hexagonal GaN, N-site As adjacent to Ga-site Be, charge 0, Cs symmetry, local vibrational mode: the highest of 2, in a phonon gap | r2SCAN meta-GGA | share of the mode's kinetic energy (on the defect's Be): 0.27 | share of the mode's kinetic energy (on an N 1.73 Å from the defect's Be, the highest in share of 3 such): 0.26 | share of the mode's kinetic energy (on an N 1.73 Å from the defect's Be, the 2nd highest in share of 3 such): 0.19 | share of the mode's kinetic energy (on an N 1.73 Å from the defect's Be, the 3rd highest in share of 3 such): 0.02 | angle of the motion from the c axis (for the defect's Be): 79 degrees
wurtzite AlN (P63mc), interstitial N next to interstitial N, charge -1, C1 symmetry, local vibrational mode: the 3rd highest of 3 found about its light atoms | r2SCAN meta-GGA (remark: the defect has a further local mode, which wasn't calculated) | share of the mode's kinetic energy (on one of the defect's two N): 0.30 | share of the mode's kinetic energy (on an N 1.44 Å from the defect's N): 0.28 | share of the mode's kinetic energy (on a nearby N): 0.20 | share of the mode's kinetic energy (on the other of the defect's two N): 0.10 | share of the mode's kinetic energy (on an Al 1.80 Å from the defect's N): 0.02 | angle of the motion from the c axis (for one of the defect's two N): 89 degrees
bixbyite In2O3, In-site Si adjacent to In-site Zn, charge 0, C1 symmetry, local vibrational mode: the 3rd highest of 4 found about its light atoms | r2SCAN meta-GGA (remark: the structure may be metastable in r2SCAN) | share of the mode's kinetic energy (on an O 1.69 Å from the defect's Si, the higher in share of 2 such): 0.45 | share of the mode's kinetic energy (on the defect's Si): 0.31 | share of the mode's kinetic energy (on an O 1.69 Å from the defect's Si, the lower in share of 2 such): 0.10 | share of the mode's kinetic energy (on an O 1.66 Å from the defect's Si): 0.05 | angle of the motion from a ⟨110⟩ direction (for the defect's Si): 14 degrees
ordered Hf0.5Zr0.5O2 (Pc, no. 7), Hf-site Si adjacent to Hf-site Si, polar orthorhombic phase, Hf and Zr in alternate (001) planes, charge 0, C1 symmetry, local vibrational mode: the 2nd highest of 3 found about its light atoms, mainly a stretch of O-Si | r2SCAN meta-GGA (remark: may lie within the host's longitudinal optical band) | share of the mode's kinetic energy (on an O 1.70 Å from the defect's Si): 0.24 | share of the mode's kinetic energy (on the defect's Si with the shorter distance to its nearest O): 0.12 | share of the mode's kinetic energy (on an O 1.77 Å from the defect's Si): 0.10 | share of the mode's kinetic energy (on an O 1.86 Å from the defect's Si): 0.06 | share of the mode's kinetic energy (on a nearby O): 0.04 | share of the mode's kinetic energy (on an O 1.71 Å from the defect's Si, the higher in share of 2 such): 0.02
zinc-blende GaP (F-43m, no. 216), P-site N adjacent to P-site O, charge +1, Cs symmetry, local vibrational mode: the 4th highest of 6, shared by the defect's N and O | r2SCAN meta-GGA (remark: may lie within the host's longitudinal optical band) | share of the mode's kinetic energy (on the defect's O): 0.65 | share of the mode's kinetic energy (on the defect's N): 0.20 | angle of the motion from a ⟨111⟩ direction (for the defect's O): 22 degrees
monoclinic ZrO2, O-site C adjacent to Zr-site Si, charge +3, at a 3-fold site of O, C1 symmetry, local vibrational mode: the 3rd highest of 3 | r2SCAN meta-GGA (remark: may lie within the host's longitudinal optical band) | share of the mode's kinetic energy (on the defect's Si): 0.29 | share of the mode's kinetic energy (on an O 1.71 Å from the defect's Si): 0.23 | share of the mode's kinetic energy (on an O 1.38 Å from the defect's C): 0.08 | share of the mode's kinetic energy (on the defect's C): 0.07 | share of the mode's kinetic energy (on an O 1.33 Å from the defect's C): 0.07
2H-WSe2, Se-site O adjacent to a W vacancy defect, 2H polytype, at the measured lattice, charge -1, Cs symmetry, local vibrational mode: the 3rd highest of 4 | r2SCAN meta-GGA (remark: the ground state's spin is unsure; may lie within the host's longitudinal optical band) | share of the mode's kinetic energy (on the defect's O): 0.81 | share of the mode's kinetic energy (on a W 1.96 Å from the defect's O): 0.04 | share of the mode's kinetic energy (on a W 1.95 Å from the defect's O): 0.03 | angle of the motion from the c axis (for the defect's O): 55 degrees
2H-WS2 (P63/mmc, no. 194), S-site C adjacent to a W vacancy defect, 2H polytype, at the measured lattice, charge 0, C1 symmetry, local vibrational mode: the 3rd highest of 6 | r2SCAN meta-GGA | share of the mode's kinetic energy (on the defect's C): 0.80 | share of the mode's kinetic energy (on an S 1.79 Å from the defect's C): 0.09 | share of the mode's kinetic energy (on a nearby S): 0.05 | angle of the motion from the c axis (for the defect's C): 77 degrees
Ge-I, C on a lattice site adjacent to Sn on a lattice site, at the measured lattice, charge 0, C3v symmetry, local vibrational mode: the 2nd highest of 2 | r2SCAN meta-GGA | share of the mode's kinetic energy (on the defect's C): 0.95 | share of the mode's kinetic energy (on a Sn 2.28 Å from the defect's C): 0.02 | angle of the motion from a ⟨111⟩ direction (for the defect's C): 2 degrees
bixbyite Sc2O3, Sc-site Mg adjacent to an interstitial H atom, charge 0, C1 symmetry, local vibrational mode: the 2nd highest of 3, a bend or wag of H across its bond to O | r2SCAN meta-GGA | share of the mode's kinetic energy (on the defect's H): 0.96 | angle of the motion from a ⟨100⟩ direction (for the defect's H): 18 degrees
zinc-blende ZnSe (F-43m), Al on Zn's site next to N on Se's site, charge 0, C3v symmetry, local vibrational mode: the 4th highest of 4, 2-fold degenerate | r2SCAN meta-GGA | share of the mode's kinetic energy (on the defect's Al): 0.81 | share of the mode's kinetic energy (on a Se 2.49 Å from the defect's Al, the highest in share of 3 such): 0.04 | share of the mode's kinetic energy (on a Se 2.49 Å from the defect's Al, the 2nd highest in share of 3 such): 0.04 | share of the mode's kinetic energy (on a Se 2.49 Å from the defect's Al, the 3rd highest in share of 3 such): 0.04
4H-SiC (P63mc, no. 186), Si-site Mg, 4H polytype, charge +1, C3v symmetry, local vibrational mode: the highest of 3, mostly of atoms other than the defect's Mg, 2-fold degenerate, in a phonon gap | r2SCAN meta-GGA | share of the mode's kinetic energy (on a C 2.11 Å from the defect's Mg, the higher in share of 2 such): 0.27 | share of the mode's kinetic energy (on a C 2.10 Å from the defect's Mg): 0.26 | share of the mode's kinetic energy (on a C 2.11 Å from the defect's Mg, the lower in share of 2 such): 0.07 | share of the mode's kinetic energy (on the defect's Mg): 0.05 | share of the mode's kinetic energy (on a C 2.15 Å from the defect's Mg): 0.02
zinc-blende InP, P-on-In antisite defect adjacent to a P-on-In antisite defect, charge -2, C1 symmetry, local vibrational mode: the 3rd highest of 10 found about its light atoms, mainly a stretch of P-P | r2SCAN meta-GGA (remark: further local modes may be missing) | share of the mode's kinetic energy (on the other of the defect's two P): 0.49 | share of the mode's kinetic energy (on a P 2.23 Å from the defect's P): 0.43 | share of the mode's kinetic energy (on a P 2.25 Å from the defect's P): 0.05 | angle of the motion from a ⟨111⟩ direction (for the other of the defect's two P): 16 degrees
monoclinic HfO2, Hf-site Ta adjacent to an interstitial H atom, charge -1, C1 symmetry, local vibrational mode: the 2nd highest of 3 | r2SCAN meta-GGA | share of the mode's kinetic energy (on the defect's H): 0.96 | share of the mode's kinetic energy (on an O 2.15 Å from the defect's H): 0.02
alpha-quartz GeO2 (P3121, no. 152), Ge-site Hf adjacent to Ge-site P, charge +1, C1 symmetry, local vibrational mode: the highest of 9, mainly a stretch of O-P | r2SCAN meta-GGA | share of the mode's kinetic energy (on an O 1.52 Å from the defect's P): 0.48 | share of the mode's kinetic energy (on the defect's P): 0.34 | share of the mode's kinetic energy (on an O 1.53 Å from the defect's P): 0.10 | angle of the motion from the c axis (for the defect's P): 64 degrees
ZB GaAs, Ga-site Mg adjacent to an interstitial H atom, charge 0, Cs symmetry, local vibrational mode: the 3rd highest of 5, shared by the defect's Mg and H | r2SCAN meta-GGA (remark: the cell may be too small) | share of the mode's kinetic energy (on the defect's Mg): 0.52 | share of the mode's kinetic energy (on the defect's H): 0.34 | share of the mode's kinetic energy (on an As 2.47 Å from the defect's Mg, the higher in share of 2 such): 0.06 | share of the mode's kinetic energy (on an As 2.47 Å from the defect's Mg, the lower in share of 2 such): 0.06 | angle of the motion from a ⟨110⟩ direction (for the defect's Mg): 0 degrees